DFT (r2SCAN) gives ZrIr4Ga3 (space group P4/mmm) a reflectance at 450 nm of 48 %, a reflectance at 550 nm of 49 %, a reflectance at 633 nm of 49 % and a reflectance at 650 nm of 49 %.
DFT (r2SCAN) gives NdRhSn (space group P-62m) a reflectance at 450 nm of 47 %, a reflectance at 550 nm of 53 %, a reflectance at 633 nm of 47 % and a reflectance at 650 nm of 46 %.
DFT (r2SCAN) gives CuAsO3 (space group R-3) a reflectance at 450 nm of 18 %, a reflectance at 550 nm of 22 %, a reflectance at 633 nm of 19 % and a reflectance at 650 nm of 19 %.
DFT (r2SCAN) gives AgInSe2 (space group R-3m) a reflectance at 450 nm of 46 %, a reflectance at 550 nm of 36 %, a reflectance at 633 nm of 34 % and a reflectance at 650 nm of 33 %.